DFT results

Formula	Space group	Functional	Calculated energy band gap [eV]
Sr11CaGdBi11Cu12S36	Pm	HSE06	2.00
BeRh2O4	Fd-3m	HSE06	3.11
BaLaCuH4O	Ama2	r²SCAN	2.31
Li6PbZnF12	R-3	r²SCAN+rVV10	2.74
Mg8Hg3Al2Se12S2	P-4m2	HSE06	1.59
GdSc22CrTe12Se24	Pm	HSE06	1.22
Ta2Mo2O11	R-3m	DD-r²SCANH with spin-orbit coupling	4.89
NaSb(PO4)2	C2/m	HSE06	4.55
SnAs	Pbam	r²SCAN+rVV10	1.12
In2Ga3AlAs6	P21	HSE06	1.32
In4Al4Se3S5	Cc	HSE06	2.19
Ca4SbSe3	Immm	HSE06	0.81
lanthanum oxytelluride	P-3m1	HSE06	2.02
Ag8MnGa7O8SeS7	P1	HSE06	0.79
TlBa6Lu2Ta3O18	I4/m	HSE06	4.18
Mg5Te4S	I-4m2	HSE06	3.06